compound & case & functional & remark & result \\
\hline
bare β-Si3N4(0001) & C atom (bonded to O and 2 C, and to N of the surface; one of 2 alike) of intact adsorbed hexafluoroacetylacetone (enol), coverage 0.67 per nm² & r2SCAN+rVV10 & the surface is metastable, as it has a lower form; at best metastable, as a reacted form is lower & C–O bond length 1.47 Å; minimum bond distance r_min(C–C) 1.55 Å; length of the longest carbon–carbon bond 1.56 Å; d(C–N_surf) 1.45 Å; Δz above the uppermost heavy atom of the adsorbate-free surface 1.0 Å \\
(101)-oriented α-cristobalite SiO₂ with a single-silanol surface concentration of 4.9 × 10¹⁴ cm⁻² & C atom (in a molecule with no bond to the surface; bonded to O and 3 C) of intact adsorbed tBuOH, adsorbed at an areal density of 0.61/nm² & r2SCAN+rVV10 & - & C–O bond length 1.46 Å; interatomic distance between bonded C atoms 1.52 Å; Δz above the uppermost heavy atom of the adsorbate-free surface 2.3 Å \\
bare Co(0001) & C atom (bonded to O and W; one of 3 alike) of intact adsorbed W(CO)6, coverage 1.19 per nm² & r2SCAN+rVV10 & at best metastable, as a reacted form is lower & C–O bond length 1.14 Å; C–W bond length 2.01 Å; Δz above the uppermost heavy atom of the adsorbate-free surface 3.6 Å \\
am-Al₂O₃ with a surface OH concentration of 7.2 per nm² & C atom (bonded to O and 3 C; one of 4 alike) of intact adsorbed Hf(OtBu)4, adsorbed at an areal density of 0.45/nm² & r2SCAN+rVV10 & one small patch, and a learned potential made the glass; the surface is metastable, as it has a lower form; partly dissociated, with a bond stretched by over 18%; a bond of the surface opens & C–O bond length 1.41 Å; interatomic distance between bonded C atoms 1.53 Å; Δz above the uppermost heavy atom of the adsorbate-free surface 2.6 Å \\
bare anatase TiO2(101) & C atom (bonded to O, and to Ti of the surface) of intact adsorbed CO, coverage 0.86 per nm² & r2SCAN+rVV10 & - & C–O bond length 1.12 Å; d(C–Ti_surf) 2.48 Å; Δz above the uppermost heavy atom of the adsorbate-free surface 1.4 Å \\